First-principles data

Formula	Case	Functional	Remark	Result
SiGe	Alᵢ migration, ordered zinc-blende, +1 charge state	RPA+ on HSE06's orbitals	At the highest saddle the closed shell isn't the lowest electronic state; If the spin changes on the way, to 2 unpaired electrons, the barrier in r2SCAN could be as low as 1.22 eV; HSE06's gap at that k-point is only 0.37 eV in one structure, and the RPA is unsure at small gaps; The program warned of gap_may_close	Em (3D) 1.27 eV
ZnTe	O migration by the interstitial mechanism, zinc-blende, charge -2	RPA+ on r²SCAN's orbitals	this method missed its lab check	Em (3D) 1.89 eV
BAs	Beᵢ migration, zinc-blende, +2 charge state	RPA+ on HSE06's orbitals	this method missed its lab check	Em (3D) 1.18 eV
La₂O₃	vacancy-mediated O self-diffusion, hexagonal, +2 charge state	HSE06	not checked against measurements	2NN hop barrier (d = 3.14 Å) 0.44 eV
ZnSiO₃ ilmenite	vacancy-mediated Zn self-diffusion, ion charge: 2, path: the easiest	r²SCAN on a learned potential's paths	-	migration barrier 0.40 eV
ZnO	Mg migration by the interstitial mechanism, wurtzite, charge +2	CCSD(T) embedded in RPA+	this method missed its lab check	barrier height for (0 0 1) in-plane migration 1.00 eV
Ga₂O₃	vacancy-assisted diffusion of substitutional Cl on O sites, β-phase, +3 charge state	RPA+ on r²SCAN's orbitals	The guest and the vacancy have formal charges of one sign, so they may repel, and be kept together only by the definition; this method missed its lab check	ΔEm ([0 1 0] direction) 1.93 eV
AlAs	Si migration by the vacancy mechanism, zinc-blende, on Al's site, paired with a vacancy of Al, charge -2	HSE06	this method missed its lab check	Em (3D) 2.45 eV